Calculated properties

Task: estimate the scalar-relativistic PBE0 result for an isolated pair of neutral Ge and Ir atoms (lowest electronic state found, classical scattering by the repulsive part of the potential, by centre-of-mass energy) (remark: not checked against measurements).
Answer: σ_MT(E = 100 eV) 4.59 Å², σ_MT(E = 300 eV) 3.01 Å², σ_MT(E = 1000 eV) 1.71 Å² and σ_MT(E = 3000 eV) 0.959 Å²

Q: What does scalar-relativistic Hartree-Fock give for an isolated pair of neutral B and P atoms (lowest electronic state found, classical scattering by the repulsive part of the potential, by centre-of-mass energy) (remark: not checked against measurements)?
A: The σ_MT(E = 100 eV) is 1.82 Å², the σ_MT(E = 300 eV) is 0.868 Å², the σ_MT(E = 1000 eV) is 0.350 Å² and the σ_MT(E = 3000 eV) is 0.122 Å².